At the r²SCAN level, K$_2$CdBr$_4$ (No. 4) shows a non-SOC r2SCAN band gap of 3.87 eV.
At the r²SCAN level, Na$_2$Pd(SO$_4$)$_2$ (No. 2) shows a non-SOC r2SCAN band gap of 2.11 eV.